| crystal | space group | system | functional | remark | result |
|---|---|---|---|---|---|
| Cu2GeLa6Se14Si | #143 | - | r2SCAN+D3(BJ) | - | volume per atom 25.3 Å³/atom |
| AgPS | #62 | under 1.5 GPa pressure | HSE06 | - | calculated bandgap 0.85 eV |
| CaCu2S4Si | #121 | - | mTASK | - | hole effective mass (harmonic mean over directions) 0.930 m_e |
| C3Ge4Si2Sn3 | #8 | - | LAK | - | density of states within about 0.4 eV of the Fermi energy 0.028 states/eV per atom |
| F6KSb | #148 | - | optB88-vdW | - | calculated bandgap 4.79 eV |
| Sn3Se4 | Pbam | - | HISS | doubtful: it relaxed to a cell whose proportions differ from the given one's by over 8% | calculated bandgap 0.49 eV |
| Be8Se7O | P3m1 | - | PET-OMAD-S (machine-learned potential) | - | volume per atom 15.4 Å³/atom |
| CsGaSe2 | #5 | - | r2SCAN+D3(BJ)-ATM | doubtful: it includes the strain energy of another functional's geometry | ΔH_f -1.12 eV/atom |
| GaHfInZr | #99 | - | r2SCAN | - | bulk resistivity at room temperature 18.9 uOhm cm |
| GeSiC2 | P-6m2 | +0.5% uniaxial strain along [1-100] | revPBE0 | - | calculated bandgap 2.92 eV |
| FO3SeY | #11 | uniaxially strained by -1.5% along [100] | r2SCAN+D3(BJ)-ATM | without LO-TO splitting | highest phonon wavenumber at q = 0 (without LO–TO splitting) 869 cm^-1 |
| Ag2RuSc3 | #123 | - | PBEsol | - | bulk resistivity × MFP, basal plane 12.33 10⁻¹⁶ Ω m²; product of resistivity and electron mean free path along the c direction 9.419 10⁻¹⁶ Ω m²; ν_H 0.325; longitudinal acoustic velocity (polycrystalline average) 4.876 km s⁻¹; transverse acoustic velocity v_T in polycrystalline form 2.482 km s⁻¹; Debye temperature from elastic wave velocities 315.2 K |